Computed values

With r²SCAN, we obtain for interstitial F at the metastable form of the coincidence interface of Si-terminated NiSi2(111) with N-terminated TiN(111) (one solute atom per 0.88 nm², matched at 7:12 surface cells, rotated by 10.9°, TiN strained by -2.8% and -2.8%) (remark: not checked against measurements; an idealized interface, with no sites tried inside the TiN; the clean interface may be only metastable; the fracture surfaces are metastable; the conductor would break within itself first) an E_seg^FS, interstitial solute from bulk NiSi2 to the TiN fracture surface (negative = bound) of -3.81 eV.